With r2SCAN + T-matrix and Boltzmann transport, we obtain for a Cu-on-In substitution (Cu$_{\mathrm{In}}$) in bixbyite In$_2$O$_3$ (Ia-3) (In site with S$_6$ symmetry, charge state +2, free-carrier scattering neglected) (remark: this method missed its lab check on dopants that give free carriers; the defect's scattering is probably a little low; sensitive to a small gap between the defect's levels) a lattice thermal conductivity at 300 K for a defect concentration of 1 × 10¹⁷ cm⁻³ of 13.4 W/mK, a lattice thermal conductivity (LTC) with 1 × 10^18 defects/cm^3 at T = 300 K of 13.4 W/mK, a κ$_L$ at 300 K with 1 × 10¹⁹ defects/cm³ of 13.3 W/mK, a κ$_{latt}$(300 K) at a defect concentration of 1×10²⁰ cm⁻³ of 12.1 W/mK and a lattice thermal conductivity κ$_L$ (300 K, 1e21 defects/cm³) of 7.81 W/mK.
Calculations on an O atom (in CH3O3S; bonded to S; accepting 2 H bonds from O) of the adsorbed product of the step OH* + MeSO3H → O3SMe* + H2O on low-cristobalite SiO$_2$ (101) facet terminated by single silanols at 4.9/nm² (adsorbate coverage of 0.61 per nm²) with r2SCAN ΔSCF on r2SCAN+rVV10 geometries (remark: its lab check passed, but had no case like this; the product may have lower forms) yield an O 1s core ionization energy (relative to the vacuum level of the surface with no adsorbate, calibrated using one experimental peak) of 538.39 eV, a ΔE$_B$(O 1s) relative to the substrate line of 0.42 eV, an O 1s initial-state shift vs. the substrate line of 0.45 eV and a ΔBE_final(O 1s) vs. substrate peak of -0.03 eV.
With HSE06, we obtain for interstitial H near the interface of Hf0.5Zr0.5O2/SiO2 on Si(001) (2.0 Å into the amorphous Hf0.5Zr0.5O2 from interface 3, the second interface of SiO2 with Hf0.5Zr0.5O2, bonded to 1 O at charge +1, bonded to 1 Hf + 1 Zr at charge -1) (remark: one site in one model; shallow levels aren't counted; its depth differs with its charge) an equilibrium trap charge state with E$_F$ at E$_v$ of Si of 1 e and a defect charge state with the Fermi level at the Si conduction band edge of -1 e.
With RPBE on rescaled r2SCAN geometries, we obtain for N diffusing interstitially in Al$_3$Ru$_2$ (I4/mmm) (remark: not checked against measurements; reaching this path from the most stable site may cost more) a classical energy barrier to three-dimensional migration (no ZPE) of 2.08 eV and a 3D diffusion barrier with r2SCAN zero-point correction of 2.05 eV.